First-principles data

With WC, we obtain for Ag3Bi3ZrS8 in R-3m, rhombohedral (remark: doubtful: it includes the strain energy of another functional's geometry) a formation energy from the elements of -0.5 eV/atom.
Calculations on Pd2AuSn4 in C2/m, monoclinic with vdW-DF-cx (remark: doubtful: it includes the strain energy of another functional's geometry) yield a formation energy from the elements of -0.3 eV/atom.